Calculated properties

| compound | symmetry | system | theory | remark | transition level above the valence band top at -2% biaxial strain in the (001) plane (+2/0) [eV] |
|---|---|---|---|---|---|
| wurtzite AlN | P63mc | B on Al's site next to C on N's site, in its lowest form at each charge | DFT-HSE06 | it may have changed its form; not checked against measurements | 1.259 |